CH4 adsorbed on Al/Ru-terminated RuAl(110) by r2SCAN+rVV10//rev-vdW-DF2 (remark: the same calculation in rev-vdW-DF2 missed its lab check; the slab's lower magnetic state isn't used) → Ead (negative = bound) -0.25 eV
atomic I adsorbed on Si-terminated CoSi2(111) precovered with 3.4 (EtCp) per nm², 1.49 nm² cell by optB88-vdW//rev-vdW-DF2 (remark: the same calculation in rev-vdW-DF2 missed its lab check on clean surfaces; the layer has a lower arrangement that the search missed) → Ead (negative = bound) -2.41 eV